Calculated properties

HfZrO4 (I41/a) by PBEsol → crystallographic density D$_x$ 8.380 g/cm³, mean nearest-neighbor separation 2.064 Å, cell length a 5.057 Å, c 10.34 Å, closest interatomic contact involving zirconium 2.073 Å
indium monoselenide, 2D sheet by PET-OMat-S (machine-learned potential) → E$_{form}$ -0.53 eV/atom
ordered Mg$_{0.25}$Cd$_{0.75}$S (Amm2) by PBE+D3(BJ) → calculated E$_g$ (direct) 1.474 eV
ordered Sn$_{0.4375}$Ge$_{0.125}$Si$_{0.4375}$ (P3m1), at 1 GPa by PET-MAD-S 1.6 (machine-learned potential) → mean atomic volume 26.2 Å3/atom
Pd6GeSi2 (P-6), +2% uniaxial strain along [0001] by MACE-MPA-0 (machine-learned potential) → mean atomic volume 14.8 Å3/atom
zincblende Si$_{0.5}$Ge$_{0.5}$ by Tersoff (force field) → Hill shear modulus 56.96 GPa, VRH-averaged elastic modulus E 140.1 GPa, energy relative to the P3m1 phase -1.67 meV atom⁻¹, Poisson's ratio (Voigt–Reuss–Hill average) 0.230, hardness (Vickers, empirical estimate) 8.601 GPa, v$_L$ (polycrystal) 6.424 km s⁻¹
YTaC$_2$ (R$\bar{3}$m) by LDA → E$_{form}$ -0.59 eV/atom
ordered Mg$_{0.25}$Zn$_{0.75}$S (Pm), -2.4% uniaxial strain along [010] by PBEsol → mean atomic volume 19.8 Å3/atom
yttrium platinum bismuthide (F$\bar{4}$3m), +1% uniaxial strain along [111] by HSEsol → calculated VBM–CBM gap 0.00 eV
Co2NiCu3 (P-3m1) by EAM (force field) → Hill shear modulus 60.94 GPa, VRH-averaged elastic modulus E 160.5 GPa, elastic stiffness coefficient c$_{11}$ 258.4 GPa, elastic stiffness coefficient c$_{12}$ 107.5 GPa, elastic stiffness coefficient c$_{13}$ 80.83 GPa, elastic stiffness coefficient c$_{33}$ 258.1 GPa
La$_2$LuAlO$_6$ (C2/m), -1.6% uniaxial strain along [001] by LDA → mean atomic volume 12.2 Å3/atom
HgGeS$_2$, 2D sheet, on the lattice of HgGeSe2 by HSE06 → calculated E$_g$ (direct) 1.103 eV
TiTaNbN$_3$ (Imm2) by PBE → mean atomic volume 10.4 Å3/atom
PbZn$_4$S$_5$ (R3m) by PBEsol → crystallographic density D$_x$ 4.861 g/cm³, mean nearest-neighbor separation 2.365 Å, cell length a 3.831 Å, c 50.72 Å, average distance from the Pb site to its 4 nearest neighbors 2.796 Å
MnFeNi$_2$ (P4/mmm) by r2SCAN → net magnetization 2.02 μB per atom
TiNbO4 (P-4m2) by SevenNet-l3i5 (machine-learned potential) → elastic stiffness coefficient c$_{11}$ 275.1 GPa, elastic stiffness coefficient c$_{12}$ 232.7 GPa, elastic stiffness coefficient c$_{13}$ 70.04 GPa, elastic stiffness coefficient c$_{33}$ 190.7 GPa, elastic stiffness coefficient c$_{44}$ -360.0 GPa